r²SCAN-D4//ωB97X-D3(BJ) predicts that gaseous MoCl5(py) (name: pentachloro(pyridine)molybdenum) (remark: not checked against measurements) has a first vertical ionization energy of 8.12 eV, an AIE of 8.10 eV, a VEA of 3.15 eV, an EA (adiabatic) of 3.51 eV and an anion vertical electron detachment energy (VEDE) of 3.55 eV.

ωB97X-D3(BJ) predicts that the reactant-side complex (gas-phase ligand exchange, WOF4 + SiH2Cl2 → WH(O)F3 + SiHCl2F) (singlet) has a S − S(separated reactants) at 298 K and 1 bar of -147.8 J/(mol K), a W–Cl bond length (additional bond between the reactants) of 2.89 Å, an order of the additional tungsten-chlorine bond between the two reacting species from Mayer analysis of 0.22 and a total Hirshfeld charge of the reactant 1 fragment of -0.12 e.

rev-vdW-DF2 predicts that the surface step Si3H8(ads) → SiH3SiH2(ads) + SiH3(ads) on Co/Si-terminated CoSi(100) with a preadsorbed acac coverage of 2.6 nm⁻² (1.56 nm² cell, acac: acetylacetonate) (remark: not checked against measurements; an adsorbate has partly split; it may split as it lands) has an energy of reaction with all species adsorbed separately of 0.21 eV.

rev-vdW-DF2 predicts that the reaction ZrCpCl3* + H* → ZrCpCl2* + HCl* on Al-terminated D023-ZrAl3(110) (remark: this method missed its lab check; the path's real top is probably higher; only an estimate, as no saddle converged) has an activation barrier with respect to the separately adsorbed reactants of 1.43 eV.

optB88-vdW on rev-vdW-DF2 geometries gives an ordered monolayer of the amine C8H19N (R-NH2 → RNH2*, R = octyl) on bare rutile GeO2(110) (4.2 molecules per nm², 3 per cell) (remark: this kind of calculation missed its lab check; sensitive to the slab's thickness; such changes were mostly too negative; not every molecule is bonded to the surface) a work function change upon coating (vacuum level shift, no band bending) of -2.83 eV.

HSE06-D3(BJ)//r²SCAN+rVV10 predicts that the etch step (*Ge)GeCl3 + H(g) → *Ge• + GeHCl3(g) (H• breaking the last Ge-Ge back bond; once the site has reacted with 2 Cl2) on (100)-oriented Si0.5Ge0.5 with a 2×1 surface whose dimer atoms each carry one Cl (at a site with one Ge that starts bonded to Cl at 2.17, Cl at 2.17, Cl at 2.19 and Ge at 2.57 Å, whose 2.57 Å bond breaks, 1.22 nm² cell) (remark: this method missed its lab check on barriers; a lower path may exist; includes the strain of a crowded layer; may include the relief of strain in an etched pit; one random arrangement of the alloy; semilocal DFT tends to lower or remove radicals' barriers) has a reverse activation barrier with respect to the adsorbed final state of 3.47 eV.

CCSD(T) with measured sublimation enthalpies and rev-vdW-DF2's formation energy of the solid gives the reaction 5 Mo(CO)6(g) + 3 SiHCl3(g) + 3 H2(g) → Mo5Si3(s) + 30 CO(g) + 9 HCl(g) a reaction enthalpy at 298 K of 16.14 eV.

r²SCAN ΔSCF on r²SCAN+rVV10 geometries predicts that a C atom (in C2H6FSi; bonded to 3 H and Si, and to Mo of the surface) of reacted SiMe3F (split into C2H6FSi (on Mo) and CH3 (on Mo)) on clean Mo(110) (coverage 0.89 per nm²) (remark: not checked against measurements; other products may be lower) has a core-level C 1s binding-energy shift (relative to C bonded to 3 H and Si in gaseous SiMe3F, after adding the adsorbate-free surface's work function) of -1.51 eV, an initial-state part of the C 1s shift (relative to C bonded to 3 H and Si in gaseous SiMe3F, after adding the adsorbate-free surface's work function) of 1.51 eV and a final-state (screening) part of the C 1s shift (relative to C bonded to 3 H and Si in gaseous SiMe3F, after adding the adsorbate-free surface's work function) of -3.02 eV.

rev-vdW-DF2//r²SCAN+rVV10 gives the reaction SiH2(NEt2)2 → SiH2(NEt2)* + NEt2* (dissociative adsorption) on bare β-Si3N4(0001) (1.50 nm² cell) (remark: not checked against measurements; other bonds change too) a ΔE from reactants at infinite separation to product of -5.20 eV.

rev-vdW-DF2 on r²SCAN+rVV10 geometries gives the reaction Si-O + NH3 → Si-NH2 + H-O of one molecule with one Si-O bond in amorphous Zn2SiO4 (lowest found in a search over such bonds) (remark: the same calculation in r2SCAN+rVV10 missed its lab check on reaction energies; a learned potential made the glass; the search is unsure in glasses with a metal) a ΔE_rxn (vs. free molecule + empty glass, negative = favourable) of -0.40 eV.

r²SCAN+rVV10 predicts that a top Pd atom (originally bonded to 4 Cl) carrying 2 Br (the surface has 2 Cl fewer) on α-PdCl2 (110) surface (1.55 nm² cell) has a Bader charge on Pd of 0.58 e, a total net charge on the ligands (Bader) of -0.41 e, an outward displacement of the Pd atom of 0.09 Å, a minimum Pd-surface bond length of 2.32 Å and a Nb(Pd–surface), remaining of 2.

DD-PBE0 on HSE06 geometries gives the Zr–N complex (Zr_{Hf}–N_{O}) in HfO2 in Pca21 (charge 0, spin 1/2, on the O site with 3 Hf at a mean 2.10 Å, about C1 symmetry, nucleus: O with 3 Hf at 2.04 to 2.14 Å, 2.81 Å from the atom with the most spin) (remark: the electron may be partly the host's own) an isotropic hyperfine interaction with the oxygen-17 nucleus of -9.22 MHz, an anisotropic part b of the ¹⁷O hyperfine interaction (A∥ = a_iso + 2b) of -4.18 MHz, a ¹⁷O quadrupole coupling constant of 1.93 MHz and a net spin within the atom's Voronoi cell of 0.023 electrons.

r2SCAN predicts that Te_Sb at the Sb core of the 90° Shockley partial dislocation in AlSb in F-43m (Burgers vector 1/6⟨112⟩, line along ⟨110⟩, glide plane (111), core structure: glide set, with the double-period reconstruction, one defect per 17.5 Å of line) has a nearest-neighbour distance of Te in the bulk, charge state +1 of 2.77 Å and a Löwdin partial charge of Te in the bulk for the +1 charge state of 0.12 e.

r2SCAN predicts that CuI in F-43m (in tension along [100], other stresses relaxed) has a lowest phonon frequency at 22.5% tensile strain (small-supercell wavevectors, translational modes excluded, negative if imaginary) of 0.97 THz and a lowest phonon frequency at 27.5% tensile strain (small-supercell wavevectors, translational modes excluded, negative if imaginary) of 0.63 THz.

DD-PBE0 on HSE06 geometries gives the vacancy–W complex (V_{Zn}–W_{In}) in ZnGaInO4 in P2/m (Ga and Zn ordered in rows, charge 0, spin 1/2, on the In site with 6 O at a mean 2.19 Å, about C1 symmetry, nucleus: In with 6 O at 2.15 to 2.22 Å, 3.32 Å from the atom with the most spin) (remark: sensitive to the k-mesh; rough, as it's sensitive to the k-mesh; the isotropic part lacks core polarization) an isotropic hyperfine coupling constant a_iso for ¹¹⁵In of 192 MHz and an anisotropic ¹¹⁵In hyperfine interaction constant b (A∥ = a + 2b) of 2.74 MHz.

rev-vdW-DF2//r²SCAN+rVV10 predicts that the removal of one surface atom as Rh(g) on clean Rh(100) surface after uptake of 3.5 S atoms/nm² (1.15 nm² cell) (remark: not checked against measurements; an upper bound) has a minimum removal energy over the sites sampled, any ligands coming from the surface of 7.07 eV.

PBEsol (partly with r²SCAN force constants) + T-matrix and Boltzmann transport gives an interstitial Al atom (Al_{i}) in GaSb (charge +1, no free-carrier scattering) (remark: the same calculation in r2SCAN missed its lab check on dopants that give free carriers; the defect's scattering is probably a little low; from a small supercell, whose images affect the defect strongly; the host's gap nearly or wholly closes in this functional) a defect concentration nd that lowers κL by 10% at 300 K of 1.2e+19 cm^-3 and a defect concentration nd that lowers κL by 50% at 300 K of 2e+20 cm^-3.

RPBE on rescaled rev-vdW-DF2 geometries predicts that Pd in place of one Ni atom 1.4 Å below the Al-terminated NiAl(100) surface (remark: the same calculation in rev-vdW-DF2 missed its lab check on pure metals; the clean slab may be magnetic) has an E_sub (Pd from Pd(s), Ni to FM Ni(s)) of -0.24 eV.

rev-vdW-DF2 predicts that Ru(acac)3 adsorbed on Ru(0001) precovered with 3.1 C2H5 per nm² (1.59 nm² cell, acac: acetylacetonate) (remark: this method missed its lab check on clean surfaces) has an adsorption energy E_ads (negative = bound) of -2.63 eV and a ΔΔE_ads vs. clean surface (positive = weaker binding) of 0.52 eV.

r2SCAN predicts that a Zn atom (with a share of the trapped electrons; neighbours O at 1.95 and 2.05 Å; H at 1.69 Å; nearest metal In at 2.54 Å; 1.69 Å from the defect) at an O vacancy with one H 2.2 Å away (charge -1; as H on metal; the missing O was bonded to 2 In and 1 Zn; the metals nearest to the vacant site are Zn at 1.7 Å, In at 2.0 Å, In at 2.4 Å, Zn at 2.9 Å and Ga at 3.5 Å) in a-In–Ga–Zn–O with cation ratio In:Ga:Zn = 2:1:2 (remark: such values missed their lab check; a learned potential made the glass; metals trap two of the electrons, and in HSE06 such forms are almost never as stable as charge +1; the sign means little, as η is near 1) has a zinc-67 quadrupolar coupling C_Q of -13.5 MHz and an electric field gradient asymmetry parameter of 0.95.

optB88-vdW//rev-vdW-DF2 predicts that AlH(CH3)* on Al-terminated RuAl(100) at a preadsorbed Cp coverage of 3.1 nm⁻² (1.61 nm² cell) (remark: the same calculation in rev-vdW-DF2 missed its lab check on clean surfaces) has a formation energy relative to Al(s) and CH4(g) of 0.09 eV.

PBEsol + harmonic transition-state theory on rescaled r²SCAN geometries and vibrations gives Br hopping between interstitial positions in TaN in P-6m2 (at rest Br takes a site of N and pushes that atom out, in the fastest direction, along [001], under 1 bar of Br2, as if the solution stayed dilute and no compound formed) (remark: not checked against measurements; the small cell strains the interstitial, raising its energy; the small cell strains the saddle, raising its energy; a lower path may have been missed; reaching this path from the most stable site may cost more) a base-10 logarithm of the permeability in atoms per meter per second at 100 °C of -208.2, a base-10 logarithm of the permeability in atoms per meter per second at 400 °C of -107.9 and a base-10 logarithm of the permeability in atoms per meter per second at 800 °C of -61.4.

binary-encounter-Bethe (BEB) theory on G0W0 levels//ωB97X-D3(BJ) predicts that gaseous AlMe2 (name: dimethylaluminium) (remark: not checked against measurements) has a Maxwell-averaged electron ionisation rate coefficient ⟨σv⟩ at Te = 2 eV of 7.2e-16 m³/s, a Maxwell-averaged electron ionisation rate coefficient ⟨σv⟩ at Te = 3 eV of 4e-15 m³/s, a Maxwell-averaged electron ionisation rate coefficient ⟨σv⟩ at Te = 5 eV of 2e-14 m³/s and a Maxwell-averaged electron ionisation rate coefficient ⟨σv⟩ at Te = 10 eV of 8.7e-14 m³/s.

r²SCAN+rVV10 gives a C atom (in C12H29N3Ta; bonded to 2 H, N and C; one of 4 alike) of the adsorbed product of the step O-H* + Ta(NtBu)(NEt2)3 → O-Ta(NtBu)(NEt2)2* + HNEt2 on ZrO2(001) (monoclinic, hydroxylated, bridging OH at 7.5 nm⁻²) (coverage 0.93 per nm²) (remark: the product may have lower forms) a shortest C–H bond length of 1.09 Å, a maximum C–H bond length of 1.10 Å, a length of the C–N bond of 1.47 Å, a length of the C–C bond of 1.52 Å and a vertical position with respect to the top non-H surface atom prior to adsorption of 3.9 Å.